{"formula": "CuKTe", "sg": "P63/mmc, #194", "xc": "r2SCAN", "formation energy [eV/atom]": -0.7}